Simulation summary

Formula	Case	Functional	Remark	Segregation energy from a substitutional site in bulk NiAl (negative if bound) (mean per antisite atom) [eV]
aluminum incorporated on the nickel sublattice at the 35.4° asymmetric Σ27 boundary joining the (1 4̄ 1) and (1̄1 4̄ 5) faces of two CsCl-type NiAl grains	lowest arrangement found, 1.92 antisite atoms per nm²	r2SCAN	not checked against measurements	-1.64